Computed values

WC run on In2SnSe (110) [I-42d], thickness t = 9.0 Å finished: ionization potential (IP) = 4.4 eV
r2SCAN meta-GGA run on MoPd12 [Im-3] finished: cell parameter a = 7.382 Å, ρ_calc = 11.34 g/cm^3, mean nearest-neighbour distance = 2.644 Å, closest atom–atom distance = 2.644 Å
r2SCAN meta-GGA run on BaGa2Ge2 [P-3m1] finished: V/N = 25 Å³/atom
r2SCAN meta-GGA run on Ta3NbNi12 [Immm] finished: Nb–neighbour distance averaged over the 12 closest atoms = 2.574 Å
GGA-PBEsol run on HfTi3Nb2N6 [P4/mmm], Zr substituting for Hf, 1 in 4 finished: ΔE_sub = 0.0 eV
HSE06 hybrid DFT run on YZrP2 [R-3m] finished: density of states N(E) averaged over approximately EF ± 0.2 eV = 0.328 states/eV per atom, mean magnitude of the group velocity on the Fermi surface = 7.359 10⁵ m/s
HSE12s run on Ba2CuO3 [Immm] finished: density of states N(E) averaged over approximately EF ± 0.4 eV = 0.101 states/eV per atom
MS-PBEl run on HfPdSb [Pnma], (010) surface, 4.4 Å film finished: density of states N(E) averaged over approximately EF ± 0.2 eV = 0.769 states/eV per atom